Computed values

Ca5 Se6 Sr1 (space group No. 12)
functional: PET-OMat-S (machine-learned potential)
B_0: 48 GPa

Co5 Ta1 (space group No. 189)
functional: EAM (force field)
B_0: 206 GPa

Pt5CuSi (space group P4/mmm), on the lattice of Pt5AgSi
functional: PET-OMat-S (machine-learned potential)
B_0: 166 GPa

Nb2Rh2InSb (space group I-42d)
functional: hybrid DFT (HSE06)
B_0: 175 GPa

Mo1 Pt3 Si2 (space group No. 123)
functional: DFT-PBEsol
B_0: 239 GPa

Co3 Fe1 Ni2 (space group No. 65)
functional: DFT-PBEsol
B_0: 230 GPa

Co1 Fe3 Si4 (space group No. 146)
functional: DFT-PBEsol
B_0: 227 GPa

Nb1 Pd4 Ta1 (space group No. 65)
functional: MACE-MPA-0 (machine-learned potential)
B_0: 208 GPa

Pt7 Ti1 (space group No. 187)
functional: EAM (force field)
B_0: 246 GPa

Ag1 Cu1 Ge1 Hg1 Te4 (space group No. 1)
functional: PET-OMat-S (machine-learned potential)
B_0: 39 GPa

infinite-layer SrCuO2
functional: DFT-PBEsol
B_0: 123 GPa

B4 Cr1 Fe1 (space group No. 191)
functional: PET-OMat-S (machine-learned potential)
B_0: 249 GPa

Ba1 Hf2 O7 Zr1 (space group No. 5)
functional: SevenNet-0 (machine-learned potential)
B_0: 124 GPa

Co4 Ga3 Zn1 (space group No. 166)
functional: PET-OMat-S (machine-learned potential)
B_0: 172 GPa

Al2 In2 P3 Sb1 (space group No. 8)
functional: DFT-PBEsol
B_0: 67 GPa

Ru3 V1 (space group No. 221)
functional: DFT-PBEsol
B_0: 304 GPa